Computed values

rev-vdW-DF2 predicts that cyclo[C(CH3)CH(SiI2)CHCHCH] adsorbed on Sc/Si-terminated ScSi(010) (axes c < a < b) (remark: some starts fell apart, so it may be short-lived) has a net atoms-in-molecules (AIM) charge of the adsorbate of -1.36 e, a ΔΦ upon adsorption (1 adsorbate per 1.16 nm²) of 0.61 eV and a largest harmonic frequency of the adsorbed species of 3133 cm-1.
r2SCAN gives an O atom (bonded to 3 In and 1 Zn at 1.98 to 2.22 Å) in a-InGaZnO (In:Ga:Zn = 3:1:1) (defect-free, quenched sample 8) (remark: such values missed their lab check; a learned potential made the glass; the sign means little, as η is near 1) an electric quadrupole coupling constant C_Q of the O-17 nucleus of -0.91 MHz and a η (EFG) of 0.94.
r2SCAN+rVV10 on rev-vdW-DF2 geometries predicts that an ordered monolayer of the thiol C6HF5S (R-SH → RS* + H*, R = pentafluorophenyl, H* on a surface anion) on HfO2(001) (monoclinic, clean surface) (1.9 molecules per nm², 1 per cell) (remark: this kind of calculation missed its lab check; such changes were mostly too negative; the surface may rebuild to a lower form; the reference surface relaxed to a lower form) has a coating-induced vacuum level shift without band bending of 0.46 eV.
r2SCAN predicts that a complex of a Sc atom occupying a Zr lattice site and a Ta atom occupying a Zr lattice site in m-zirconia (charge 0) has a net Bader charge of one zirconium atom located 4.4 Å from the centre of the defect of 2.66 e.
r2SCAN+rVV10//rev-vdW-DF2 predicts that the reaction Ni(CH2CHCH2)2(g) + 17 O3(g) → Ni(s) + 6 CO2(g) + 17 O2(g) + 5 H2O(g) (remark: this method missed its lab check, putting depositions too far uphill) has an E_elec(products) − E_elec(reactants) of -67.03 eV, a Gibbs reaction energy at 200 °C, all gases at 1 bar each of -73.46 eV, a Gibbs reaction energy at 300 °C, all gases at 1 bar each of -74.88 eV and a Gibbs reaction energy at 400 °C, all gases at 1 bar each of -76.26 eV.
r2SCAN-D4/SMD//B3LYP-D4 gives the aqueous cleavage of the Zr-O bond of Zr(OH)3-OZr(OH)3 (a cluster model of ZrO2) by water (3 further explicit waters, in pure water, hydrolysis) (remark: this method missed its lab check; the change with temperature is unreliable; the metal has fewer neighbors than in many solids, so may react far more easily than its film; the metal may hold too few waters; ωB97M-V's barriers on metals are below measured ones; forms with a further bridge, which can be much lower, were left out) a log10(k_Eyring/s⁻¹) per bond at 80 °C in pure water of 5.7 and a log10(k_Eyring/s⁻¹) per bond at 160 °C in pure water of 6.8.
RPBE on r2SCAN geometries predicts that Ru diffusion by exchange with a vacancy in Ni2Al3 [P-3m1] (on Ni's site, paired with a vacancy of Ni, rich limits set by the pure elements or spontaneous vacancies, ignoring other compounds) (remark: the same calculation in r2SCAN missed its lab check; the whole cell distorts, so it may depend on the cell's size; diffusion in real samples may be far faster) has a Ni-rich activation energy for diffusion via equilibrium vacancies of 4.31 eV and an Al-rich activation energy for diffusion via equilibrium vacancies of 2.82 eV.
r2SCAN-D4//ωB97X-D3(BJ) gives the gas-phase oxidative addition CoCl2 + CH3CH2I → Co(C2H5)Cl2I (remark: the same calculation in ωB97M-V missed its lab check on transition metals' reaction enthalpies; spin-contaminated; a ground state's spin is unsure) a ΔH_rxn at 298 K of 20.7 kJ mol⁻¹.
r2SCAN on PBEsol geometries predicts that randomly placed Ge atoms on Rh sites in Rh [Fm-3m] (5.8 per 100 lattice sites) has an electronic density of states at the Fermi energy, N(EF) of 1.1 states/(eV atom).
r2SCAN predicts that B on Al's site next to S on N's site in wurtzite AlN [P63mc] (charge +1) has a q_Bader(Al) averaged over 2 atoms 3.7 Å from the defect center of 2.40 e.
r2SCAN on HSE06 geometries gives an Os atom occupying a Ga lattice site in zinc blende gallium phosphide [F-43m] (charge 0, spin 1/2, about C3v symmetry, nucleus: P with 1 Os at 2.27 Å and 3 Ga at 2.37 to 2.40 Å, 2.27 Å from the atom with the most spin, mean of 3 alike) a site spin magnetisation (Voronoi-cell integration) of 0.038 electrons.
r2SCAN+rVV10 gives single Cd atom on S-deficient freestanding monolayer 1T-PtS2, one S atom removed from the top surface (remark: this method missed its lab check) a depth of the deepest binding site below the free-atom energy (positive if bound) of 1.22 eV, a transition-state energy for penetration relative to the free atom of 0.98 eV, a most favorable site energy measured from bulk cadmium of 0.11 eV, a transition-state energy for passing through the sheet, relative to bulk Cd of 2.31 eV, a relative energy of the deepest site (zero: adatom on pristine sheet) of -0.91 eV and an ETS for penetration vs. adatom on the pristine sheet of 1.29 eV.
harmonic transition-state theory on r2SCAN+rVV10//rev-vdW-DF2 predicts that Ir(acac)(CO)2(ads) → Ir(CO)2(ads) + acac(ads) on Ir(111) at a precoverage of 15.5 Zn nm⁻² (1.61 nm² cell, acac: acetylacetonate) (remark: the same calculation in rev-vdW-DF2 missed its lab check on clean surfaces' barriers; DFT didn't follow the whole path; may be too fast, as any rise to the separated fragments isn't counted) has a 200 °C forward rate constant, log10(k/s⁻¹) of 8.0, a 300 °C forward rate constant, log10(k/s⁻¹) of 8.8, a 400 °C forward rate constant, log10(k/s⁻¹) of 9.4 and a base-10 logarithm of the reactive sticking coefficient at 300 °C of -0.1.
harmonic transition-state theory on optB88-vdW//rev-vdW-DF2 gives the reaction CH3C* → CH2C* + H* on Si/Ti-terminated Ti5Si3(0001) (remark: the same calculation in rev-vdW-DF2 missed its lab check on barriers; the program warned about an electronic state; an adsorbed atom has sunk below the surface; the barrier may be too low, as DFT didn't follow the whole path) a base-10 logarithm of the per-site reverse rate constant in s⁻¹ at 300 °C and unit coverages of -1.2.
r2SCAN predicts that a B atom occupying a C lattice site in 4H-silicon carbide (4H polytype, charge 0, nearly C3v symmetry) has a mean B–Si distance over 4 neighbors of the defect B atom in a 96-site cell with one k-point of 1.941 Å and a total spin moment m_spin of 1 μ_B.
r2SCAN ΔSCF predicts that an O atom (neighbours Zn at 1.98 Å (which has 5 O), In at 2.05 Å (5 O), In at 2.14 Å (6 O), In at 2.21 Å (6 O)) in a-InGaZnO (In:Ga:Zn = 1:3:2) (defect-free, quenched sample 6) (remark: not checked against measurements; a learned potential made the glass) has an O 1s binding energy relative to the average for oxygen in the defect-free film of -0.19 eV.